compound, case, functional, remark, result
Mn substituting for Ni at the Σ3 (112)[1-10] symmetric tilt grain boundary in CsCl-type NiAl, 1.24 solute atoms per nm², LDA + Landauer transport, the same calculation in r2SCAN missed its lab check on pure metals' clean boundaries; what a magnetic solute adds depends strongly on the functional; may not be converged, spin-up specific resistance 0.613 fΩ m²; spin-down specific resistance 1.21 fΩ m²
WF6 on amorphous SiO2 (4.1 F per nm²), "coverage 0.69 per nm², intact", RPBE-D3//r2SCAN+rVV10, "not checked against measurements; one small patch, and a learned potential made the glass; the surface is metastable, as it has a lower form", "E_slab+ads − E_slab − E_ads,free -0.48 eV"
the aqueous cleavage of the Si-H bond of Si(OSiH3)2(SiH3)-H (a cluster model of silicon's native oxide) by HF, "3 further explicit waters, etchant at 1 mol/L, associative path", ωB97M-V/SMD//B3LYP-D4, this method missed its lab check, "Gibbs energy of activation at 25 °C taken as the largest increase from the reactants or any preceding minimum 77.3 kJ/mol; per-bond log10 TST rate (rate in s⁻¹) for 1 M etchant at T = 25 °C -0.8; log k_2 (Eyring, per bond, k_2 in M⁻¹ s⁻¹, 25 °C, infinite dilution) -0.8"
antipolar orthorhombic (Pbca) Hf0.5Zr0.5O2 with Ga on 6.25% of the cation sites and compensating vacancies on 1.56% of the O sites, "clamped to the polar phase's (001) plane at -1% biaxial strain, in its own lowest orientation, one quasi-random Hf15Zr15Ga2O63 cell", HSE06 on r2SCAN+rVV10 geometries, not checked against measurements, energy relative to the polar orthorhombic Pca2_1 film -3.4 meV per formula unit
a-Al2O3 with OH coverage of 7.2 nm⁻², "C atom (bonded to 3 H and C) of intact adsorbed EtSH, coverage 0.90 per nm²", PBEsol ΔSCF on r2SCAN+rVV10 geometries, "not checked against measurements; one small patch, and a learned potential made the glass; the surface is metastable, as it has a lower form", ΔE_B(C 1s) relative to C bonded to 3 H and C in C2H5SH(g) -0.73 eV
amorphous oxide of In and Zn in the atomic ratio 5:1, "O atom (bonded to 3 In and 1 Zn; 3.10 Å from the defect) at an O vacancy (charge +2; the missing O was bonded to 4 In; nearest metals In at 2.1 Å, In at 2.2 Å, In at 2.3 Å, In at 2.3 Å and In at 3.4 Å)", HSE06 on r2SCAN geometries, such values missed their lab check; a learned potential made the glass; includes a lasting rearrangement of the glass, C_Q (e²qQ/h) of ¹⁷O 6.20 MHz
fluorite CoSi2(110) with one adsorbed C atom per cell, 120 Å² surface cell, LAK + Boltzmann transport, the same calculation in r2SCAN missed its lab check on pure metals; the bare face reconstructs in this cell, "drift-momentum loss fraction 1 − p on electron scattering (specular = 0) 0.752; surface-scattering contribution to the resistivity–thickness product per surface, thick-film limit, averaged over current directions 13.21 μΩ cm nm; thickness-normalised excess resistivity Δρ·d for one surface of a thick film, current in the [1-10] direction 13.12 μΩ cm nm; thickness-normalised excess resistivity Δρ·d for one surface of a thick film, current in the [001] direction 13.33 μΩ cm nm; diffuse scattering cross-section per defect, σ_diff 54.6 Å²; defect contribution to resistivity times film thickness, relative to the clean surface and normalized to 1 defect/nm² 9.60 μΩ cm nm"
N on O's site in amorphous Ga-Zn oxide (Ga:Zn = 1:5), "at an O site originally bonded to Ga at 1.80 Å, Ga at 1.82 Å, Zn at 1.96 Å, Fermi level at the conduction band minimum, against ½N2 and ½O2", r2SCAN, "a learned potential made the glass; not checked against measurements, and a related check on crystals missed; one site in one model; includes a lasting rearrangement of the glass; the holes would rather be in the valence band", "defect formation energy, q = +1 6.01 eV"